Simulation summary

Ta2W2Mo (R-3m) by DFT-PBEsol → density of states within about 0.4 eV of the Fermi level 0.537 states/eV per atom
Rh2PdPtO4 (P2/m) by DFT-r2SCAN → density of states within about 0.4 eV of the Fermi level 0.168 states/eV per atom, energy of mixing from RhPdO2 and RhPtO2 in the R-3m structure -0.036 meV/atom
LaB2C (R-3m) by DFT-r2SCAN → volume 12.9 Å³/atom
Sn5Ge2Si5 (Pm), gallium atom occupying a tin lattice site (next to 1 Ge and 3 Sn), 1-in-10 replacement by BEEF-vdW → density of states within about 0.4 eV of the Fermi level 0.124 states/eV per atom
CsTlTe (P3m1), zinc atom occupying a thallium lattice site, 1-in-9 replacement by DFT-r2SCAN (remark: doubtful) → net spin moment of the cell 0.499 μB, largest spin moment on one atom 0.044 μB
niobium dioxide (100) (P-1), 8.3 Å thin film by DFT-PBEsol → surface energy 0.89 J/m2
YAsS (010) (Pnma), 9.4 Å thin film by DFT-HSE06 → theoretical band gap 0.00 eV
PbCdSn2Se4 (P2/m), Cl substituting for Se (next to 1 Cd, 2 Pb and 3 Sn), 1 in 16 by DFT-r2SCAN (remark: doubtful: the cells may differ in a second way, such as a distortion that only some of them made, so their differences needn't come from the stated change) → lattice constant a 7.362 Å, lattice constant b 4.287 Å, lattice constant c 7.380 Å, mean distance from the doped site to its 6 nearest neighbours 3.115 Å, change in volume per atom 2.076 %
Ag2CdGeSe3Te (Cm), (010) surface, 8.4 Å film by DFT-HSE06 → electron affinity 4.32 eV
CsHg2InSe4 (I222), sulfur atom occupying a selenium lattice site, 1-in-16 replacement by DFT (LDA) (remark: doubtful: it includes the strain energy of another functional's geometry) → substitution energy -0.23 eV
VSn2Se6 (R-3), sheet, 2L by r2SCAN+D3(BJ) (remark: doubtful) → cleavage energy 0.22 J/m2
Y3GaN (R-3m), Al substituting for Ga, 1 in 7 by DFT-r2SCAN → density of states within about 0.4 eV of the Fermi level 0.367 states/eV per atom
Mg2SbPO6 (Cmcm) by DFT-r2SCAN → hole mass (harmonic mean over directions) 2.438 m_e
Nb2Pd4InGa (Pmmm) by DFT-r2SCAN → lattice constant a 2.917 Å, lattice constant b 5.853 Å, lattice constant c 7.510 Å, density 10.31 g/cm³, mean distance to the nearest neighbour 2.752 Å, mean distance from In to its 12 nearest neighbours 2.818 Å
Ba2Sr3Ca4 (C2/m) by DFT-r2SCAN → lattice constant a 18.08 Å, lattice constant b 5.880 Å, lattice constant c 9.345 Å
corundum-type vanadium sesquioxide by DFT-PBEsol → density of states within about 0.4 eV of the Fermi level 0.514 states/eV per atom, spin polarisation near the Fermi level 22.34 %, largest spin moment on one atom 0.868 μB; vs lab value: ordered moment = 1.2 μB (for V)